DFT results

r2SCAN+rVV10 gives t-phase ZrO<sub>2</sub> (space group P42/nmc) with 6.25 cation% Al and 6.25 cation% Ta (polar-phase (001) in-plane lattice, ε<sub>∥</sub> = 0%, this phase in its lowest-energy epitaxial orientation, single quasirandom Zr<sub>28</sub>Al<sub>2</sub>Ta<sub>2</sub>O<sub>64</sub> supercell) (remark: the tetragonal cell is distorted, and is tetragonal only on average) a density of 6.186 g/cm³ and an effective polar phonon frequency of 237 cm-1.
transition-state theory on r2SCAN+rVV10 gives the reaction Ru(tmm)(CO)3 → Ru(tmm)(CO)2* + CO* (Ru(tmm)(CO)3 = tricarbonyl(trimethylenemethane)ruthenium) at a full inhibitor layer of aniline (bound by aniline → aniline*; 1.8 per nm²) on bare Pt(111) surface (1.67 nm² slab cell, gas phase at 10 Pa) (remark: not checked against measurements; from a constrained structure, not a true saddle; the inhibitors move aside, over an unknown barrier; the top may be a constrained point on the way into the layer; with estimated vibrations) a log10 of the net rate per site in s⁻¹, ignoring competing reactions (150 °C) of 0.7, a log10 of the net rate per site in s⁻¹, ignoring competing reactions (250 °C) of 0.2 and a log10 of the net rate per site in s⁻¹, ignoring competing reactions (350 °C) of -0.1.
optB88-vdW//rev-vdW-DF2 predicts that the reaction 3/4 Mo3Si(s) + MoI4(g) → 1/4 Mo5Si3(s) + 2 MoI2(s) (remark: this method missed its lab check, putting depositions too far uphill) has an electronic reaction energy of -2.72 eV, a reaction free energy with each gas at 1 bar (200 °C) of -1.53 eV, a reaction free energy with each gas at 1 bar (300 °C) of -1.30 eV and a reaction free energy with each gas at 1 bar (400 °C) of -1.07 eV.
harmonic transition-state theory on RPBE//rev-vdW-DF2 predicts that the decomposition of chemisorbed or physisorbed CH<sub>3</sub>CHC to surface-bound CH<sub>2</sub>CHC and H on Co/Si-terminated CoSi(100) has a log10 of the forward rate constant in s⁻¹ (200 °C) of 5.1, a log10 of the forward rate constant in s⁻¹ (300 °C) of 6.3, a log10 of the forward rate constant in s⁻¹ (400 °C) of 7.3 and a log10 of the backward rate constant in s⁻¹ (300 °C, per site at unit coverages) of 9.2.
harmonic transition-state theory on r2SCAN+rVV10//rev-vdW-DF2 predicts that the reaction H2O* + O* → 2 OH* on Si-terminated C54-TiSi2(111) (remark: the same calculation in rev-vdW-DF2 missed its lab check on barriers) has a log10 of the forward rate constant in s⁻¹ (200 °C, per site at unit coverages) of 11.7, a log10 of the forward rate constant in s⁻¹ (300 °C, per site at unit coverages) of 11.7, a log10 of the forward rate constant in s⁻¹ (400 °C, per site at unit coverages) of 11.7 and a log10 of the backward rate constant in s⁻¹ (300 °C, per site at unit coverages) of 9.9.
r2SCAN+rVV10 predicts that Ta in place of Hf at the 180° domain wall on (010) in polar orthorhombic (Pca21) HfO2 (with the tetragonal pattern kept and the polar layers in register, charge +1, defect at (0, 0, 0) of the non-polar parent's cell, one defect per 53 Å² of wall) (remark: not checked against measurements; uncorrected for its images' field, which can attract the wall) has a binding energy to the wall (positive if they attract) of 0.209 eV and a size of its energy difference between the two domains of 0.001 eV.
PBEsol gives B2 MgTl (r2SCAN-optimized geometry) a mean Fermi velocity of 14.2 ×10⁵ m/s.
r2SCAN+rVV10 predicts that polar orthorhombic (Pca21) Hf<sub>0.5</sub>Zr<sub>0.5</sub>O<sub>2</sub> with Ga on 6.25% of the cation sites and F on 3.12% of the anion sites (σ = 0, single SQS configuration, Hf<sub>15</sub>Zr<sub>15</sub>Ga<sub>2</sub>O<sub>62</sub>F<sub>2</sub>) (remark: not checked against measurements) has a mean optical permittivity of 4.79.
HISS gives oxygen-vacancy–sulfur complex near the interface of an amorphous HfO<sub>2</sub> film on amorphous InGaZn<sub>4</sub>O<sub>7</sub> (0.2 Å into the a-HfO<sub>2</sub> from interface 1) (remark: one site in one model; the defect moves or rebonds away from this site; a lower structure may be missing; includes a wider rearrangement of the stack; not checked against measurements) a binding energy (positive if bound) relative to a free S atom (charge +2 before and after) of 0.71 eV, a binding energy (positive if bound) relative to a free S atom (Fermi level at the VBM of amorphous InGaZn4O7) of 6.83 eV and a binding energy (positive if bound) relative to a free S atom (Fermi level at mid-gap of amorphous InGaZn4O7) of 3.44 eV.
HSE06 on r2SCAN geometries gives a Ga atom (neighbours O at 1.81, 1.84, 1.85 and 1.87 Å; nearest metal Zn at 3.07 Å; 2.66 Å from the defect) at interstitial H (charge 0; as H on metal; nearest metals Ga at 1.7 Å, Ga at 2.7 Å, In at 2.9 Å, Ga at 3.0 Å and Ga at 3.1 Å) in amorphous In-Ga-Zn-O (In:Ga:Zn = 1:2:1) (remark: a learned potential made the glass; this method's Ga and In couplings were 30 to 70% too small in two measured radicals; the isotropic part lacks core polarization; this form is never the stable one in HSE06) an isotropic ⁶⁹Ga hyperfine coupling of -34.7 MHz, a principal ⁶⁹Ga hyperfine value (smallest in size) of -33.0 MHz, a principal ⁶⁹Ga hyperfine value (middle in size) of -35.0 MHz and a principal ⁶⁹Ga hyperfine value (largest in size) of -36.0 MHz.
r2SCAN+rVV10 gives the (211) surface of antipolar orthorhombic (Pbca) HfO2 (long axis a, with water at a chemical potential of -1.5 eV from a free molecule's energy at 0 K, lowest termination found) (remark: this method missed its lab check) a surface energy of 1.59 J/m².
r2SCAN+rVV10 gives an adatom of O on free-standing monolayer ZrNCl (β) a most stable charge with Fermi level in mid gap of 0.00 e.
HSE06 on r2SCAN geometries predicts that an In atom (neighbours O at 2.07, 2.08, 2.11, 2.16 and 2.16 Å; nearest metal Zn at 3.03 Å; 4.54 Å from the defect) at interstitial H (charge 0; as H on metal; nearest metals Zn at 1.7 Å, Zn at 1.8 Å, Zn at 2.9 Å, In at 3.1 Å and Zn at 3.2 Å) in amorphous In-Zn mixed oxide with a molar In-to-Zn ratio of 1:2 (remark: a learned potential made the glass; this form is never the stable one in HSE06) has a net s spin on the atom (in its PAW sphere) of -0.002 electrons, a net p spin on the atom (in its PAW sphere) of 0.000 electrons and a net d spin on the atom (in its PAW sphere) of 0.002 electrons.
ωB97M-V/SMD//B3LYP-D4 predicts that the first intermediate in the aqueous cleavage of the Ge-O bond of GeF3-OSiH3 (a cluster model of SiGe's oxide) by water (3 further explicit waters, in pure water, associative path; at this point: adduct) has a Ge-O Wiberg bond order (bond to the leaving group) of 0.71, an intrinsic atomic orbital charge on the central Ge of 1.89 e and an intrinsic atomic orbital charge on the leaving O of -0.97 e.
ωB97M-V/SMD//B3LYP-D4 gives F⁻-induced Si–O bond scission in Si(OSiH<sub>3</sub>)(CH<sub>3</sub>)<sub>2</sub>–OSiH<sub>3</sub> (low-k SiCOH cluster model) in aqueous solution (3 extra explicit H2O, [etchant] = 1 M, direct route, no adduct) (remark: this method missed its lab check) a Gibbs energy of the reactant complex relative to the separated reactants (25 °C) of 39.1 kJ/mol, a Gibbs energy of the transition state relative to the separated reactants (Si-F forms and Si-O breaks, 25 °C) of 113.6 kJ/mol and a Gibbs energy of the product complex relative to the separated reactants (25 °C) of 57.2 kJ/mol.
rev-vdW-DF2 gives atomic hydrogen adsorbed on molybdenum (321) with hydrogen preadsorbed at 10.8 atoms/nm² (simulation cell of 1.67 nm² in the surface plane) (remark: this method missed its lab check on clean surfaces; the clean surface's cell may differ in width) a change in adsorption energy from the clean surface (positive if weaker) of 0.36 eV.
r²SCAN gives substitutional cerium on the germanium site in rutile GeO<sub>2</sub> a distance from the Ce atom to its nearest neighbour, O (charge +1) of 2.07 Å, a displacement of the Ce atom from the lattice site (charge +1) of 0.32 Å, a distance from the Ce atom to its nearest neighbour, O (charge 0) of 2.10 Å and a displacement of the Ce atom from the lattice site (charge 0) of 0.27 Å.
rev-vdW-DF2 on r2SCAN+rVV10 geometries gives the reaction Si-C + HCl → Si-Cl + H-C of one molecule with one Si-C bond in organosilicate glass (SiCOH) with 25% of its bridges as Si-CH<sub>2</sub>-Si (Si<sub>32</sub>C<sub>16</sub>O<sub>48</sub>H<sub>32</sub> model) (attack on Si bonded to 2 O and 2 C, cleaving one 1.87 Å bond to C that carries 2 H and 2 Si, at 109°, 110° and 111° to that bond, site chosen for low TS energy) (remark: barely checked against measurements; the glass is a bond-switching model; probably about 0.2 eV too low, to judge by coupled cluster on molecules) a transition-state energy (relative to the free gas and the empty glass) of 1.18 eV and an activation barrier (from the molecule's lowest state beside the bond) of 1.67 eV.
r2SCAN+rVV10 predicts that the reaction Ru(tmm)(CO)3 → Ru(tmm)(CO)2* + CO (Ru(tmm)(CO)3 = tricarbonyl(trimethylenemethane)ruthenium) at a full inhibitor layer of acetylacetone (enol) (bound by Hacac + OH* → C5H7O2* + H2O; 3.1 per nm²), less one molecule per cell, on amorphous Ta2O5 with 4.7 OH per nm² (1.27 nm² cell) (remark: not checked against measurements; an unconfirmed saddle; one patch of a glass that a learned potential made; the slab has a lower form) has a transition-state energy (relative to the separated reactants) of 0.79 eV, an activation barrier (from the adsorbed state) of 1.66 eV and a shift of the transition-state energy by the inhibitor (inhibited less uninhibited surface, each at its best site) of 0.10 eV.
r2SCAN-D4//ωB97X-D3(BJ) predicts that gaseous WH3⁻ (quintet, anion of: tungsten trihydride) has an electronic energy of the triplet relative to the quintet of 0.55 eV.
r2SCAN+rVV10 gives a free-standing (100) film of 6 cation layers cut from monoclinic (P21/c) Hf0.5Zr0.5O2 (Hf and Zr in alternate planes, with 1 × (O replaced by 2 Cl) on each face per 27 Å² cell) (remark: not checked against measurements; the k-mesh can miss a band edge) an electron affinity (from the bulk band edge, mean of both faces) of 4.74 eV.
transition-state theory on r2SCAN+rVV10 predicts that the etch step (*Si)2(*SiH)SiF + HCl(g) → (*Si)2SiClF + *SiH2 (HCl breaking the Si-Si dimer bond) on Si(100) 2×1 with both atoms of every dimer bearing one H (lateral cell area of 1.18 nm²) (remark: this method missed its lab check on barriers) has a log10 of the rate of crossing the barrier in s⁻¹ (from the gas at 1 Torr, per free site, 25 °C) of -15.2, a log10 of the rate of crossing the barrier in s⁻¹ (from the gas at 1 Torr, per free site, 250 °C) of -7.4, a log10 of the rate of crossing the barrier in s⁻¹ (from the gas at 1 Torr, per free site, 600 °C) of -3.1, a log10 of the rate constant of crossing the barrier in s⁻¹ (from the adsorbed state, 25 °C) of -9.3 and a log10 of the rate constant of crossing the barrier in s⁻¹ (from the adsorbed state, 250 °C) of -0.1.
ωB97M-V//ωB97X-D3(BJ) predicts that the gas-phase dissociative ionization e⁻ + ZnCl(OPh) → Zn(OPh) + Cl⁺ + 2 e⁻ (remark: not checked against measurements) has a thermochemical threshold energy at 0 K of 17.45 eV.
r2SCAN+rVV10 gives the ligand transfer F* + BCl3 → Cl* + BFCl2, which hands Cl to a top Sc atom (originally bonded to 5 F) on (100) ScF<sub>3</sub> at the fivefold site (lateral cell area of 1.62 nm²) (remark: this method missed its lab check on barriers; a higher saddle may lie on the way; a lower path may exist; the saddle covers only a later part of the step) a transition-state energy (relative to the separated reactants) of -1.02 eV.